1. Hf9 Ni11 (No. 87), r²SCAN geometry: r2SCAN + spin-orbit coupling + Boltzmann transport with a constant relaxation time (remark: the same calculation in r2SCAN missed its lab check on Hall coefficients for a constant mean free path) ordinary R_H (B ∥ a, B → 0, 295 K) 2.67 ×10⁻¹⁰ m³/C, normal Hall coefficient at 295 K in a weak magnetic field parallel to c (negative for n-type conduction) 8.55 ×10⁻¹⁰ m³/C, ordinary ⟨R_H⟩ (295 K, B → 0, orientation average) 4.63 ×10⁻¹⁰ m³/C